Crystal, System, Theory, Remark, Quadrupole coupling constant C_Q of ¹¹⁵In [MHz], η (EFG)
low-density amorphous structure of InGaZnO4 at 5.53 grams per cubic centimetre, "In atom (neighbours O at 2.01, 2.11, 2.17, 2.19 and 2.20 Å; nearest metal In at 3.13 Å; 2.55 Å from the defect) at interstitial H (charge +1; as a hydroxyl; nearest metals In at 2.5 Å, Zn at 2.6 Å, In at 2.6 Å, Zn at 2.7 Å and Ga at 2.9 Å)", HSE06 on r²SCAN geometries, "such values missed their lab check, which had only other elements; a learned potential made the glass; includes a lasting rearrangement of the glass; the sign means little, as η is near 1", -346, 0.92